{"formula": "β-gallium oxide", "sg": "C2/m", "case": "complex of a titanium-on-gallium substitution and a zinc-on-gallium substitution, charge 0, on the Ga site with 6 O at 1.94 to 2.07 Å, atom: Zn with 6 O at 1.98 to 2.26 Å, part of the defect", "xc": "PBEsol ΔSCF on r2SCAN geometries", "remark": "such values missed their lab check, which had only other elements", "Zn 2p core-level binding energy shift relative to substitutional Zn on the Ga site in charge state -1 [eV]": 0.61}
{"formula": "cuprite cuprous oxide", "case": "complex of a zinc-on-copper substitution and the copper vacancy, charge 0, atom: Zn with 4 O at 2.02 Å, part of the defect", "xc": "r2SCAN ΔSCF", "remark": "such values missed their lab check, which had only other elements; less sure, as charge may have moved towards the hole", "Zn 2p core-level binding energy shift relative to substitutional Zn on the Cu site in charge state +1 [eV]": -1.16, "final-state relaxation contribution to the Zn 2p BE shift (reference: Zn on the Cu sublattice at charge +1) [eV]": 0.90}
{"formula": "amorphous oxide of In and Zn in the atomic ratio 5:1", "case": "Zn atom (with a share of the trapped electrons; neighbours O at 1.94, 1.96 and 2.06 Å; nearest metal In at 2.65 Å; 4.12 Å from the defect) at interstitial H (charge -1; as a hydroxyl; nearest metals In at 2.5 Å, In at 2.6 Å, In at 2.6 Å, In at 2.8 Å and In at 2.9 Å)", "xc": "HSE06 ΔSCF on r2SCAN geometries", "remark": "not checked against measurements; a learned potential made the glass; it may ionize in a larger cell; metals trap two of the electrons, and in HSE06 such forms are almost never as stable as charge +1; without the cell's charged background, about 0.2 eV higher per unit of positive charge", "ΔEB(Zn 2p) with respect to the pristine-film Zn average [eV]": -0.21}
{"formula": "amorphous mixed oxide of indium, gallium and zinc in the atomic proportions 1:2:1", "case": "Zn atom (with a share of the trapped electrons; neighbours O at 1.94, 2.01 and 2.02 Å; nearest metal Ga at 2.44 Å; 1.58 Å from the defect) at an O vacancy holding one H (charge -1; as H on metal; the missing O was bonded to 2 In and 1 Ga; nearest metals Zn at 1.6 Å, Ga at 1.7 Å, In at 2.3 Å, In at 2.5 Å and In at 3.7 Å)", "xc": "HSE06 ΔSCF on r2SCAN geometries", "remark": "not checked against measurements; a learned potential made the glass; metals trap two of the electrons, and in HSE06 such forms are almost never as stable as charge +1; without the cell's charged background, about 0.2 eV higher per unit of positive charge", "ΔEB(Zn 2p) with respect to the pristine-film Zn average [eV]": -0.37}
{"formula": "amorphous mixed oxide of indium, gallium and zinc in the atomic proportions 1:1:2", "case": "metal with a share of the trapped electrons at an O vacancy (charge 0)", "xc": "LAK ΔSCF on r2SCAN geometries", "remark": "not checked against measurements; a learned potential made the glass; some sites may ionize in a larger cell; some sites include a lasting rearrangement of the glass", "Zn 2p XPS binding-energy shift from the element's average in the defect-free film (mean over 10 Zn-occupied sites) [eV]": -0.20, "Zn 2p binding energy minus its mean value in the defect-free film (minimum over 10 Zn sites) [eV]": -0.67, "Zn 2p BE shift vs. the defect-free film's Zn mean (highest of 10 sites occupied by Zn) [eV]": 0.30, "1-sigma scatter of the Zn 2p core-electron binding energy shift (ΔCEBE) across 10 sites where the atom concerned is zinc [eV]": 0.31}
{"formula": "amorphous In-Zn oxide (In:Zn = 2:1)", "case": "Zn atom (with a share of the trapped electrons; neighbours O at 1.98, 1.98 and 2.18 Å; nearest metal In at 2.58 Å; 1.77 Å from the defect) at an O vacancy (charge 0; the missing O was bonded to 3 In and 1 Zn; nearest metals Zn at 1.8 Å, In at 1.8 Å, In at 2.5 Å, In at 2.7 Å and Zn at 3.8 Å)", "xc": "LAK ΔSCF on r2SCAN geometries", "remark": "not checked against measurements; a learned potential made the glass", "ΔEB(Zn 2p) with respect to the pristine-film Zn average [eV]": 0.07}
{"formula": "sphalerite zinc selenide", "case": "complex of an indium-on-zinc substitution and a nitrogen-on-selenium substitution, charge 0, atom: Zn with 1 N at 1.99 Å and 3 Se at 2.51 to 2.54 Å, 2.0 Å from the defect", "xc": "HSE06 ΔSCF on r2SCAN geometries", "remark": "such values missed their lab check, which had only other elements", "Zn 2p BE shift vs. pristine crystal [eV]": -0.26}
{"formula": "a-InGaZnO4 (cooling rate 3 K/ps)", "case": "Zn atom (neighbours O at 1.96, 2.00, 2.06 and 2.22 Å; H at 1.74 Å; nearest metal In at 2.86 Å; 1.74 Å from the defect) at an O vacancy with one H 2.4 Å away (charge -1; as H on metal; the missing O was bonded to 2 Ga and 1 Zn; the metals nearest to the vacant site are Zn at 1.4 Å, Ga at 1.4 Å, Ga at 2.0 Å, Zn at 3.4 Å and Zn at 3.7 Å)", "xc": "r2SCAN ΔSCF", "remark": "not checked against measurements; a learned potential made the glass; it may ionize in a larger cell; metals trap two of the electrons, and in HSE06 such forms are almost never as stable as charge +1; without the cell's charged background, about 0.2 eV higher per unit of positive charge", "ΔEB(Zn 2p) with respect to the pristine-film Zn average [eV]": -0.43}
{"formula": "amorphous oxide of Ga and Zn in the atomic ratio 1:2", "case": "Zn atom (with a share of the trapped electrons; neighbours O at 1.93, 2.04 and 2.05 Å; nearest metal Zn at 2.48 Å; 4.13 Å from the defect) at interstitial H (charge -1; as a hydroxyl; nearest metals Zn at 2.3 Å, Zn at 2.4 Å, Zn at 2.6 Å, Zn at 2.7 Å and Ga at 3.0 Å)", "xc": "LAK ΔSCF on r2SCAN geometries", "remark": "not checked against measurements; a learned potential made the glass; metals trap two of the electrons, and in HSE06 such forms are almost never as stable as charge +1; includes a lasting rearrangement of the glass; without the cell's charged background, about 0.2 eV higher per unit of positive charge", "ΔEB(Zn 2p) with respect to the pristine-film Zn average [eV]": -0.48}
{"formula": "amorphous mixed oxide of indium, gallium and zinc in the atomic proportions 1:4:1", "case": "metal with a share of the trapped electrons at an O vacancy holding one H (charge -1; with two electrons trapped on metals)", "xc": "HSE06 ΔSCF on r2SCAN geometries", "remark": "not checked against measurements; a learned potential made the glass; without the cell's charged background, about 0.2 eV higher per unit of positive charge; some sites may ionize in a larger cell; some sites include a lasting rearrangement of the glass; most sites are probably less stable than at charge +1", "Zn 2p BE shift vs. the defect-free film's Zn mean (highest of 4 sites occupied by Zn) [eV]": 0.39}
{"formula": "amorphous oxide of In and Zn in the atomic ratio 1:2", "case": "Zn atom (neighbours O at 1.83, 1.92 and 1.93 Å; nearest metal Zn at 2.78 Å; 2.28 Å from the defect) at an O vacancy (charge +2; the missing O was bonded to 1 In and 3 Zn; nearest metals Zn at 2.3 Å, In at 2.4 Å, Zn at 2.8 Å, Zn at 2.9 Å and Zn at 3.0 Å)", "xc": "HSE06 ΔSCF on r2SCAN geometries", "remark": "not checked against measurements; a learned potential made the glass; without the cell's charged background, about 0.2 eV higher per unit of positive charge", "ΔEB(Zn 2p) with respect to the pristine-film Zn average [eV]": 0.97}
{"formula": "amorphous oxide of In and Zn in the atomic ratio 1:5", "case": "Zn atom (neighbours O at 1.93, 1.94, 1.97 and 2.09 Å; nearest metal Zn at 2.97 Å; 2.36 Å from the defect) at interstitial H (charge +1; as a hydroxyl; nearest metals Zn at 2.4 Å, Zn at 2.6 Å, Zn at 2.6 Å, Zn at 2.8 Å and Zn at 2.9 Å)", "xc": "r2SCAN ΔSCF", "remark": "not checked against measurements; a learned potential made the glass; includes a lasting rearrangement of the glass; without the cell's charged background, about 0.2 eV higher per unit of positive charge", "ΔEB(Zn 2p) with respect to the pristine-film Zn average [eV]": 0.05}
{"formula": "amorphous Ga-Zn oxide (Ga:Zn = 1:5)", "case": "Zn atom (with a share of the trapped electrons; neighbours O at 1.99, 2.03 and 2.13 Å; nearest metal Ga at 2.47 Å; 2.48 Å from the defect) at interstitial H (charge -1; as a hydroxyl; nearest metals Zn at 2.4 Å, Ga at 2.4 Å, Zn at 2.5 Å, Zn at 2.7 Å and Zn at 2.7 Å)", "xc": "r2SCAN ΔSCF", "remark": "not checked against measurements; a learned potential made the glass; metals trap two of the electrons, and in HSE06 such forms are almost never as stable as charge +1; includes a lasting rearrangement of the glass; without the cell's charged background, about 0.2 eV higher per unit of positive charge", "ΔEB(Zn 2p) with respect to the pristine-film Zn average [eV]": 0.08}